With r2SCAN meta-GGA, we obtain for hexagonal LaFe2Pb (space group P63/mmc) a density of electronic states g(E) within roughly 0.2 eV on either side of the Fermi level of 0.632 states/eV per atom, a spin polarization around the Fermi energy of -43.45 % and a maximum local spin moment of 2.698 Bohr magnetons. Calculations on cubic TiCo (space group Pm-3m) (uniaxial strain ε = -2.4% along [111]) with LDA (VWN) yield a density of electronic states g(E) within roughly 0.2 eV on either side of the Fermi level of 1.340 states/eV per atom and a mean magnitude of the group velocity on the Fermi surface of 3.300 10⁵ m/s. With HSE06 hybrid DFT, we obtain for cubic TiRh7 (space group Fm-3m) (-1% (110) biaxial strain) (remark: doubtful: the k-mesh, or the interpolation on it, may be too coarse) a density of electronic states g(E) within roughly 0.2 eV on either side of the Fermi level of 0.804 states/eV per atom. With AM05, we obtain for tetragonal TiPd (space group P4/nmm) a density of electronic states g(E) within roughly 0.2 eV on either side of the Fermi level of 1.049 states/eV per atom and a mean magnitude of the group velocity on the Fermi surface of 2.586 10⁵ m/s. Calculations on Ta5Al (space group Cmmm) (+0.75% uniaxial strain along [010]) with r2SCAN meta-GGA yield a density of electronic states g(E) within roughly 0.2 eV on either side of the Fermi level of 0.941 states/eV per atom, an energy relative to the unstrained structure of 0.457 meV/atom and a uniaxial stress σ (positive in tension) of 1.238 GPa. Calculations on tetragonal carborundum (space group P-4m2) with r2SCAN meta-GGA yield a density of electronic states g(E) within roughly 0.2 eV on either side of the Fermi level of 0.232 states/eV per atom. Calculations on tetragonal Zr2PtCo3Si4 (space group P-4m2) with HISS+SOC yield a density of electronic states g(E) within roughly 0.2 eV on either side of the Fermi level of 0.309 states/eV per atom. Calculations on ZrPt3Ge2Si2 (space group Pm) with r2SCAN+rVV10 yield a density of electronic states g(E) within roughly 0.2 eV on either side of the Fermi level of 0.371 states/eV per atom. Calculations on monoclinic YAgGa (space group C2/m) with DFT (PBEsol) yield a density of electronic states g(E) within roughly 0.2 eV on either side of the Fermi level of 0.500 states/eV per atom, a shear modulus (VRH average) of 43.59 GPa, a VRH Young's modulus of 112.0 GPa, a Poisson's ratio from the Hill-averaged bulk and shear moduli of 0.285, an aggregate compressional wave velocity VP of 4.476 km s⁻¹ and a transverse elastic wave velocity in the polycrystal of 2.454 km s⁻¹. With HSE06 hybrid DFT, we obtain for CoGe2 (space group I4/mcm) a density of electronic states g(E) within roughly 0.2 eV on either side of the Fermi level of 0.261 states/eV per atom, a shear modulus (VRH average) of 70.45 GPa, a VRH Young's modulus of 184.7 GPa, an elastic stiffness coefficient c11 of 321.5 GPa, an elastic stiffness coefficient c12 of 76.29 GPa and an elastic stiffness coefficient c13 of 90.21 GPa. Calculations on trigonal Co2Al2Ge (space group P-3m1) with DFT (PBEsol) yield a density of electronic states g(E) within roughly 0.2 eV on either side of the Fermi level of 0.625 states/eV per atom. With r2SCAN meta-GGA, we obtain for trigonal SnCdS2 (space group P-3m1) (at the lattice parameters of SnHgS2) a density of electronic states g(E) within roughly 0.2 eV on either side of the Fermi level of 0.208 states/eV per atom, a mean magnitude of the group velocity on the Fermi surface of 4.125 10⁵ m/s, a shear modulus (VRH average) of 7.97 GPa, a VRH Young's modulus of 20.98 GPa, an elastic stiffness coefficient c11 of 75.06 GPa and an elastic stiffness coefficient c12 of 28.99 GPa. With SG4, we obtain for Ca2Ni2O5 (space group P4/mmm) (+1.2% biaxial strain in the (110) plane) a density of electronic states g(E) within roughly 0.2 eV on either side of the Fermi level of 0.628 states/eV per atom, an energy relative to the unstrained structure of 2.334 meV/atom and an average in-plane stress (σxx + σyy)/2 (tensile > 0) of 3.159 GPa. With DFT (PBEsol), we obtain for PbZn2SnS4 (space group Pmmm) a density of electronic states g(E) within roughly 0.2 eV on either side of the Fermi level of 0.202 states/eV per atom. Calculations on LaO2 (space group Fm-3m) with LDA (VWN) yield a density of electronic states g(E) within roughly 0.2 eV on either side of the Fermi level of 1.886 states/eV per atom and a mean magnitude of the group velocity on the Fermi surface of 1.641 10⁵ m/s. Calculations on hexagonal titanium (space group P6/mmm) (uniaxial strain ε = +0.5% along [0001]) with HSE06 hybrid DFT (remark: doubtful: the average over energy may be far from the value at the Fermi level itself, and can even change the other way) yield a density of electronic states g(E) within roughly 0.2 eV on either side of the Fermi level of 0.476 states/eV per atom.